{"compound": "Ir2BiAsS2", "space_group": "P21", "method": "DFT (LDA)", "remark": "doubtful: it includes the strain energy of another functional's geometry", "E_mix (ref. IrBiS and IrAsS, both P213) [meV/atom]": 68.75}